{"compound": "InMgPt2", "space_group": "I4/mmm, tetragonal", "system": "+1.5% biaxial strain in the (001) plane", "method": "SevenNet-l3i5 (machine-learned potential)", "mean atomic volume [A^3/atom]": 17.0}
{"compound": "Cs2S8Zn3Zr2", "space_group": "P-1, triclinic", "method": "r2SCAN+rVV10", "theoretical energy gap [eV]": 2.25}
{"compound": "Ta2Zr2CN", "space_group": "P3m1", "method": "PBEsol", "lowest zone-center optical phonon frequency (negative if imaginary) [1/cm]": 57.81, "ab-plane electron-phonon resistivity at 300 K [micro-ohm cm]": 61.06, "phonon-limited resistivity along the c axis at 300 K [micro-ohm cm]": 104.0, "electron-phonon interaction constant lambda": 0.594, "electron mean free path (EMFP) at 300 K [nm]": 3.097}
{"compound": "AlAs2BaCu", "space_group": "I-4m2, tetragonal", "method": "PET-OMAD-S (machine-learned potential)", "formation energy [eV per atom]": -0.68}
{"compound": "HKRb2Te", "space_group": "P4/mmm, tetragonal", "method": "HSE12s", "theoretical minimum vertical band gap [eV]": 3.387}
{"compound": "YTiAl", "space_group": "P4/nmm", "method": "HSE12s+SOC", "mean atomic volume [A^3/atom]": 22.7}
{"compound": "GeMoSi", "space_group": "Cmmm, orthorhombic", "method": "HSE06", "formation energy [eV per atom]": -0.34}
{"compound": "Ti7NbC4", "space_group": "R3m", "method": "MACE-MPA-0 (machine-learned potential)", "bulk modulus K [GPa]": 146}
{"compound": "In7P6Sb", "space_group": "R3m", "method": "SevenNet-l3i5 (machine-learned potential)", "lowest zone-center optical phonon frequency (negative if imaginary) [1/cm]": 26.62}
{"compound": "IrPtAl2", "space_group": "Pmmm", "method": "MACE-MPA-0 (machine-learned potential)", "remark": "without LO-TO splitting", "highest phonon wavenumber at q = 0 (without LO–TO splitting) [1/cm]": 363}
{"compound": "BMo2Si", "space_group": "P63/mmc, hexagonal", "method": "rev-vdW-DF2", "electronic DOS in a window of about ±0.2 eV centered on the Fermi energy [states/eV per atom]": 0.472}
{"compound": "Al5As2N2P", "space_group": "R3m, rhombohedral", "system": "at 4 GPa", "method": "PBE0", "theoretical energy gap [eV]": 0.60}